Calculated properties

[r²SCAN] Lu3Al5O12 (space group Ia-3d), Hf substituting for Lu, 1 in 12 (remark: doubtful: two programs disagree under PBEsol): substitution energy = 2.6 eV
[mBEEF] SiC2N4 (space group Pn-3m), Ag substituting for Si, 1 in 4 (remark: doubtful: it includes the strain energy of another functional's geometry): substitution energy = 7.3 eV
[r²SCAN] Sn6CGe5 (space group #1), Si_Ge (site 5 of 5), substituted fraction x = 1/10: substitution energy = 0.2 eV
[DFT-LDA] Zn3CdS2Te2 (space group #156), Se_Te (site 1 of 2), substituted fraction x = 1/8 (remark: doubtful: it includes the strain energy of another functional's geometry): substitution energy = -0.6 eV
[MACE-MPA-0 (machine-learned potential)] Al9Mg5 (space group #166), Si_Al (site 1 of 3), substituted fraction x = 1/36: substitution energy = 0.3 eV
[rVV10] Mo3TaS6Se2 (space group #187), P_S (site 3 of 3), substituted fraction x = 1/18: substitution energy = 1.6 eV
[GGA-PBEsol] Ni2ScP2 (space group #164), Ta_Sc, substituted fraction x = 1/6: substitution energy = 1.3 eV
[r2SCAN+D3(BJ)] 1T-zirconium(IV) telluride, Pb_Zr, substituted fraction x = 1/9: substitution energy = 3.4 eV